Calculated properties

| crystal | case | theory | remark | log10 of the uptake rate ratio, TiN(100) versus SiO₂, 250 °C | log10 of the uptake rate ratio, TiN(100) versus SiO₂, 350 °C |
|---|---|---|---|---|---|
| bare TiN(100) versus amorphous SiO₂ with 4.1 OH per nm² | initial uptake of bis(acetylacetonato)dicarbonylruthenium with no inhibitor, precursor at 10 Pa | transition-state theory on r²SCAN+rVV10 (no better than guessing on published processes) | this method missed its lab check on sticking probabilities; first steps on ideal surfaces, not a film's selectivity; one patch of a glass that a learned potential made; the slab has a lower form; this approach missed its lab check on selectivity; uptake on SiO2 is rough; uptake on TiN(100) may be too high | 11.9 | 10.4 |